Simulation summary

We ran DD-r²SCANH on AlSi4C4N in R3m and found that its offset of the lowest direct gap above the band gap computed with DD-r²SCANH is 1.41 eV.
When ZnBeS2 in F-43m is calculated with DFT-HSE06, the calculated energy band gap is 3.71 eV.
When Li2AgF4 in Aea2 is calculated with DFT-r2SCAN, the enthalpy of formation is -2.32 eV/atom.
When La2PtSi3 in Imm2 is calculated with DFT-r2SCAN, the density is 7.06 g/cc, the energy above the convex hull of competing phases is 56 meV atom⁻¹, the cohesive energy is 5.64 eV/atom and the electronic density of states at the Fermi level N(E_F) is 0.38 per eV per atom.
We ran r²SCAN+rVV10 on Ag2HgP2 in C2/m and found that its enthalpy of formation is 0.04 eV/atom.
When Li3PO2F4 in Ama2 is calculated with DFT-HSE06, the average volume per atom is 12.3 Å^3/atom.
When Rb2BaC4 in P-3m1 is calculated with DFT-r2SCAN, the enthalpy of formation is 0.13 eV/atom.
When CsKPa2Si4O14 in Amm2 is calculated with DFT-r2SCAN, the magnetization M is 0.00 μB/atom.
When LiYbO2 in I41/amd is calculated with DFT-r2SCAN, the modulus of elasticity in shear is 51 GPa and the elastic modulus is 132 GPa.
We ran DFT-HSE06 on IO3 in P-1 and found that its calculated energy band gap is 3.47 eV.
We ran r²SCAN+rVV10 on PO2Br in Pc and found that its magnetization M is 0.00 μB/atom.
When CoTiO3 in R-3 is calculated with r²SCAN+rVV10, the density is 5.09 g/cc, the energy above the convex hull of competing phases is 6 meV atom⁻¹ and the cohesive energy is 6.21 eV/atom. Measurements on it find a density of 5 g/cm³ (rhombohedral, 298 K).
When C6H2O2Cl4 in P21/c is calculated with r²SCAN+D4, the magnetization M is 0.00 μB/atom.
We ran DFT-HSE06 on SrLaNbVO6 in Pc and found that its calculated smallest valence-to-conduction band separation at the same k-point is 2.05 eV and its density is 6.07 g/cc.
When K3YIr2O9 in P63/mmc is calculated with DFT-r2SCAN, the enthalpy of formation is -1.71 eV/atom.
We ran DFT-r2SCAN on Rb3P in P63/mmc and found that its magnetization M is 0.00 μB/atom.